According to r2SCAN+U, rhombohedral Mg₃V₂O₅ in R3̄m, rhombohedral has a maximum magnetic moment on an individual atom of 2.16 Bohr magnetons and a FM stabilisation energy against the most favourable competing order of -310 meV per magnetic atom.